DFT results

InCrSe3 (indium chromium selenide) [Pnma] by r²SCAN+rVV10 → average on-site harmonic force constant for indium 155 N/m, average on-site harmonic force constant for chromium 155 N/m, average on-site harmonic force constant for selenium 124 N/m